[r²SCAN+rVV10] 1T-NbSe₂, +2.4% axial strain along [112̄0] at fixed cross-section: near-Fermi-level density of states (DOS, window half-width ≈ 0.2 eV) = 0.637 states/eV per atom, mean magnitude of the group velocity on the Fermi surface = 4.308 10⁵ m/s, strain energy Es = 5.085 meV atom⁻¹, stress along the uniaxial loading direction (positive for tension) = 3.021 GPa
[vdW-DF3-opt1] KBaTa₂O₆ (space group Fm3̄m): near-Fermi-level density of states (DOS, window half-width ≈ 0.2 eV) = 0.165 states/eV per atom
[r²SCAN-L] FeCo₂Pd (space group P4/mmm), using the FeCo₂Ni cell parameters: near-Fermi-level density of states (DOS, window half-width ≈ 0.2 eV) = 0.738 states/eV per atom, mean magnitude of the group velocity on the Fermi surface = 3.917 10⁵ m/s, spin polarization ratio near the Fermi energy = -61.16 %, maximum local spin moment = 2.706 Bohr magnetons
[r2SCAN] YMnPdGe₂ (space group I4̄m2): near-Fermi-level density of states (DOS, window half-width ≈ 0.2 eV) = 0.332 states/eV per atom, spin polarization ratio near the Fermi energy = -2.23 %, maximum local spin moment = 3.636 Bohr magnetons
[WC] La2Zn5Sn3 (space group P-4m2): near-Fermi-level density of states (DOS, window half-width ≈ 0.2 eV) = 0.287 states/eV per atom
[PBEsol] Zr₃IrCoNiAl₃ (space group P6̄), under biaxial strain of +2.4% in the (0001) plane: near-Fermi-level density of states (DOS, window half-width ≈ 0.2 eV) = 0.513 states/eV per atom, direction-averaged in-plane stress σip (positive for tension) = 2.841 GPa
[OFR2] ScNbP₂ (space group P4/mmm): near-Fermi-level density of states (DOS, window half-width ≈ 0.2 eV) = 0.546 states/eV per atom, mean magnitude of the group velocity on the Fermi surface = 5.977 10⁵ m/s
[r²SCAN+rVV10] CoPt5Zn4 (space group P4/mmm), +1% biaxial strain in the (001) plane: near-Fermi-level density of states (DOS, window half-width ≈ 0.2 eV) = 0.322 states/eV per atom, spin polarization ratio near the Fermi energy = -32.39 %, maximum local spin moment = 2.249 Bohr magnetons
[r2SCAN] WSiC₂ (space group P6₃mc): near-Fermi-level density of states (DOS, window half-width ≈ 0.2 eV) = 0.423 states/eV per atom
[r2SCAN] fcc Ni: near-Fermi-level density of states (DOS, window half-width ≈ 0.2 eV) = 1.296 states/eV per atom, mean magnitude of the group velocity on the Fermi surface = 3.390 10⁵ m/s, spin polarization ratio near the Fermi energy = -78.27 %, polycrystalline shear modulus in the Voigt-Reuss-Hill approximation = 105.2 GPa, modulus of elasticity (Hill average) = 271.3 GPa, second-order elastic constant C11 = 303.4 GPa [experiment: shear modulus 77 GPa (annealed), Young's modulus 200 GPa (fcc, 298 K), C11 246.5 GPa (cubic, single crystal, 298 K)]
[PBEsol] K₂IrF₆ (space group P3̄m1): near-Fermi-level density of states (DOS, window half-width ≈ 0.2 eV) = 0.804 states/eV per atom, spin polarization ratio near the Fermi energy = -97.45 %, maximum local spin moment = 0.690 Bohr magnetons
[LDA] Cu₅SnSi (space group P4/mmm), uniaxial strain ∥ [110]: -2%: near-Fermi-level density of states (DOS, window half-width ≈ 0.2 eV) = 0.286 states/eV per atom
[r²SCAN+D3(BJ)] RuAu₂O₅ (space group I4mm): near-Fermi-level density of states (DOS, window half-width ≈ 0.2 eV) = 0.221 states/eV per atom
[SG4] Ag₅Al₂ (space group P1̄): near-Fermi-level density of states (DOS, window half-width ≈ 0.2 eV) = 0.265 states/eV per atom
[PBEsol] Pd₂AgCu₂In (space group P6̄m2), under 4 GPa: near-Fermi-level density of states (DOS, window half-width ≈ 0.2 eV) = 0.353 states/eV per atom
[HSE06+D3(BJ)] WPtS₂Se₂ (space group Cm): near-Fermi-level density of states (DOS, window half-width ≈ 0.2 eV) = 0.321 states/eV per atom
[TASK] ordered Sn₀.₂Ge₀.₈ (space group R3̄m): near-Fermi-level density of states (DOS, window half-width ≈ 0.2 eV) = 0.076 states/eV per atom
[PBEsol] MgPt₅Al₂ (space group I4/mmm): near-Fermi-level density of states (DOS, window half-width ≈ 0.2 eV) = 0.325 states/eV per atom
[r2SCAN] La₂LuAg (space group I4/mmm): near-Fermi-level density of states (DOS, window half-width ≈ 0.2 eV) = 1.022 states/eV per atom
[r2SCAN] Sr3Cd2O5 (space group Immm), on the lattice of Sr3Cu2O5: near-Fermi-level density of states (DOS, window half-width ≈ 0.2 eV) = 0.140 states/eV per atom
[SCAN+rVV10] WMo₂Te₆ (space group C2/m), under biaxial strain of +2.4% in the (001) plane (remark: doubtful: the average over energy may be far from the value at the Fermi level itself, and can even change the other way): near-Fermi-level density of states (DOS, window half-width ≈ 0.2 eV) = 0.564 states/eV per atom
[PBEsol] orthorhombic Ti₃Sn, under biaxial strain of -1.5% in the (001) plane: near-Fermi-level density of states (DOS, window half-width ≈ 0.2 eV) = 0.943 states/eV per atom, strain energy Es = 6.047 meV atom⁻¹, direction-averaged in-plane stress σip (positive for tension) = -3.882 GPa
[GFN1-xTB (tight binding)] Ge-IV: near-Fermi-level density of states (DOS, window half-width ≈ 0.2 eV) = 0.253 states/eV per atom
[HSE06] Ce₂O₂Cl₅ (space group Cmmm), under biaxial strain of -1.5% in the (010) plane (remark: doubtful): near-Fermi-level density of states (DOS, window half-width ≈ 0.2 eV) = 0.399 states/eV per atom